Simulation summary

## wurtzite-derived Mg2SbN3 (space group Cmc21), (110) surface, 15.4 Å film
HSE06 results
calculated minimum direct energy gap: 2.437 eV